CaSnTe2 [P4/mmm]
functional: LDA
Hill shear modulus: 26.32 GPa
Young's modulus (Voigt–Reuss–Hill average): 66.89 GPa
νH: 0.271
longitudinal wave speed cL in a polycrystal: 3.879 km/s
transverse sound velocity vt of the polycrystalline aggregate: 2.175 km/s
θD from elastic constants: 229.7 K

monoclinic Ta5NbC6 [C2/m, No. 12]
functional: SevenNet-0 (machine-learned potential)
Hill shear modulus: 128.8 GPa
Young's modulus (Voigt–Reuss–Hill average): 339.5 GPa